First-principles data

- AgCuIn (space group I4mm, tetragonal): TM volume 16 Å³/atom
- ordered ScInSe2.5S0.5 (space group Cm, monoclinic): r2SCAN+D3(BJ) volume 26 Å³/atom
- Ti2AgAl3 (space group P3m1, trigonal): MS-PBEl volume 17 Å³/atom
- Cu2VTe2S2 (space group Cmm2, orthorhombic): rev-vdW-DF2 volume 24 Å³/atom